Calculated properties

GaAs (space group F-43m), B substituting for Ga at the Ga-core 60° perfect dislocation, Burgers vector 1/2⟨110⟩, line along ⟨110⟩, glide plane (111), core structure: glide set, with a 5/7 ring and a single period, one defect per 16.0 Å of line; HSE06 on r2SCAN geometries (remark: the same calculation in r2SCAN missed its lab check in Si); dislocation binding energy of the defect with charge 0, positive if attractive: 0.78 eV
InP (space group F-43m), Mn dopant on the In sublattice at the P-core Lomer dislocation (pure edge), Burgers vector 1/2⟨110⟩, line along ⟨110⟩, glide plane (001), core structure: 5/7 ring, one defect per 16.7 Å of line; r2SCAN (remark: this method missed its lab check in Si; includes the potential of a charged line, which depends on the cell; the crystal between the cell's cores is strongly sheared); dislocation binding energy of the defect with charge -1, positive if attractive: 0.44 eV